Simulation summary

| crystal | case | functional | distance from the Mn atom to its nearest neighbour, P (charge +1) [Å] | displacement of the Mn atom from the lattice site (charge +1) [Å] | distance from the Mn atom to its nearest neighbour, P (charge 0) [Å] | displacement of the Mn atom from the lattice site (charge 0) [Å] | distance from the Mn atom to its nearest neighbour, P (charge -1) [Å] | displacement of the Mn atom from the lattice site (charge -1) [Å] |
|---|---|---|---|---|---|---|---|---|
| zinc-blende boron phosphide | Mn atom occupying a B lattice site | HSE06 | 2.21 | 0.01 | 2.18 | 0.00 | 2.17 | 0.03 |